Computed values

When a free-standing (100) slab of polar orthorhombic (Pca21) HfO₂ with 4 cation layers (polar c axis, coverage of 2 H₂O per 25 Å² on each face) is calculated with LDA on r2SCAN+rVV10 geometries (remark: not checked against measurements; sensitive to the arrangement of H), the magnitude of the vacuum-level step across the film is 0.00 eV.
When a free-standing (011) slab of monoclinic (P21/c) Hf₀.₅Zr₀.₅O₂ with 8 cation layers (alternating Hf/Zr layers, NH substituted for O at 3 site(s) per 38 Å² cell on each side) is calculated with r2SCAN+rVV10 (remark: not checked against measurements; sensitive to the arrangement of H), the magnitude of the vacuum-level step across the film is 0.03 eV and the change in ionization potential relative to the bare film (from the bulk VBM, averaged over both surfaces) is -0.68 eV.
When a free-standing (110) slab of monoclinic (P21/c) ZrO₂ with 8 cation layers (3 O replaced by NH on each surface per 39 Å² cell) is calculated with PBEsol on r2SCAN+rVV10 geometries (remark: not checked against measurements; sensitive to the arrangement of H), the magnitude of the vacuum-level step across the film is 0.00 eV.